Formula	Space group	Case	Functional	Remark	Formation enthalpy [eV]
Y₄InSnC₂	No. 187	Inᵢ⁰ defect, 32-atom supercell, referenced to the pure elements	DFT (r2SCAN)	doubtful: a reported test of magnetic order or of stability may not show what is said of it	-0.77
ordered GeS₀.₁₂₅Se₀.₃₇₅Te₀.₅	No. 6	V_{Te}⁰ defect (site 1 of 4), 32-atom supercell, referenced to the pure elements	OFR2	doubtful: it includes the strain energy of another functional's geometry	1.88
Ti₂MoAu	No. 225	V_{Au}⁰ defect, 32-atom supercell, referenced to the pure elements	DFT (r2SCAN)	-	2.57
CaNiSb2	P4/nmm	neutral Ca vacancy, 32-atom cell, from the pure elements	hybrid DFT (HSE06)	doubtful: it includes the strain energy of another functional's geometry	3.37
Ga₅AlN₃Sb₃	No. 8	Oᵢ⁰ defect, 36-atom supercell, referenced to the pure elements	BEEF-vdW	doubtful: it includes the strain energy of another functional's geometry	-2.46
ordered Ga₀.₁₂₅Al₀.₈₇₅P	No. 156	V_{P}⁰ defect (site 4 of 8), 64-atom supercell, referenced to the pure elements	vdW-DF-cx	doubtful: it includes the strain energy of another functional's geometry	3.84
Cd₄AsSe₂I	No. 121	V_{Cd}⁰ defect, 32-atom supercell, referenced to the pure elements	hybrid DFT (HSE06)	doubtful: it includes the strain energy of another functional's geometry	3.32
HfTiSi4	F222	neutral Ti-on-Hf antisite, 36-atom cell, from the pure elements	DFT (r2SCAN)	-	-0.19
InSb2O4Br	P4/mmm	neutral O vacancy, 32-atom cell, from the pure elements	DFT (r2SCAN)	-	4.37
Cd₃Hg₃S₄Te₂	No. 156	V_{Hg}⁰ defect (site 3 of 3), 48-atom supercell, referenced to the pure elements	DFT (PBEsol)	doubtful: it includes the strain energy of another functional's geometry	1.10
TiAl₅	No. 65	V_{Ti}⁰ defect, 36-atom cell, Al-rich growth conditions	TM	doubtful: it includes the strain energy of another functional's geometry	0.48
Cd₃Zn₃S₄Te₂	No. 8	V_{Zn}⁰ defect (site 1 of 3), 36-atom supercell, referenced to the pure elements	SevenNet-0 (machine-learned potential)	-	1.37